DFT results

| Crystal | Space group | Theory | Remark | Hole effective mass (harmonic mean over directions) [m0] |
|---|---|---|---|---|
| Y4H11F | Cm | r2SCAN+D3(BJ) | doubtful | 0.231 |